Computed values

| Crystal | Space group | System | Theory | EA [eV] | expt. |
|---|---|---|---|---|---|
| AgP2BiSe6 | R-3, No. 148 | nanosheet, thickness of 2 layers | rev-vdW-DF2 | 4.40 | - |
| Rb2VCl4Br2 | I4/mmm, No. 139 | (101) facet, thickness t = 11.5 Å | hybrid DFT (HSE06) | 5.03 | - |
| MgSnN2 | - | (100) film, about 9 Å thick ({10-10} on the underlying hexagonal axes), with Si for the outermost Sn | DFT (PBEsol) | 3.99 | - |
| Hf3Zr2S5Se5 | Cm, No. 8 | nanosheet, thickness of 2 layers | TASK | 4.79 | - |
| barium stannate | R-3, No. 148 | (11-20) facet, thickness t = 8.5 Å | hybrid DFT (HSE06) | 2.47 | BaSnO3 (Pm-3m): electron affinity 3.91 eV |
| Fr2PoCl4Br2 | I4/mmm, No. 139 | (100) facet, thickness t = 7.7 Å | DFT (PBEsol) | 3.71 | - |
| K5AuI4 | I4/mmm | (100) surface, 9.8 Å film | DFT (PBEsol) | 2.21 | - |
| Sn3TeSe8 | - | sheet | vdW-DF2 | 5.86 | - |
| Na2CdSTe | P3m1, No. 156 | (11-20) facet, thickness t = 4.6 Å | hybrid DFT (HSE06) | 2.13 | - |
| MgSnPAs | Cc, No. 9 | (010) facet, thickness t = 12.7 Å | hybrid DFT (HSE06) | 4.10 | - |
| In2GaP2Sb | Cm, No. 8 | (010) facet, thickness t = 4.2 Å | HSE12s | 3.43 | - |
| InSbTe3 | Pnma, No. 62 | nanosheet, thickness of 4 layers | HISS | 4.35 | - |